Computed values

tantalum silicide TaSi2 in I4/mmm, no. 139, with the lattice vectors of ZrSi2 | PBE (remark: without LO-TO splitting) | highest phonon wavenumber at q = 0 (without LO–TO splitting): 230 1/cm